{"compound": "Mg6S5Te", "space_group": "C2", "method": "DFT-PBEsol", "calculated band gap [eV]": 2.46}
{"compound": "RbV2S2O", "space_group": "No. 123", "method": "r²SCAN+D3(BJ)-ATM", "volume [Å³/atom]": 18.5}
{"compound": "Cs2NaFeI6", "space_group": "No. 164", "method": "DFT-PBEsol", "volume [Å³/atom]": 40.4}
{"compound": "ramsdellite-type titanium dioxide", "system": "-1.2% uniaxial strain along [001]", "method": "SCAN0", "calculated smallest direct gap [eV]": 5.338, "experimental value": "unstrained TiO2 (anatase, I41/amd): smallest direct gap = 3.5 eV"}